DFT results

We ran PET-OMAD-S (machine-learned potential) on orthorhombic HfTiBi [Pnma] and found that its VRH shear modulus G is 50.59 GPa, its Young's modulus (Voigt–Reuss–Hill average) is 131.6 GPa, its Poisson's ratio (Voigt–Reuss–Hill average) is 0.301, its polycrystalline longitudinal elastic wave velocity v<sub>l</sub> is 3.918 km s⁻¹, its polycrystalline transverse sound velocity is 2.091 km s⁻¹ and its Debye temperature derived from elastic moduli is 252.8 K.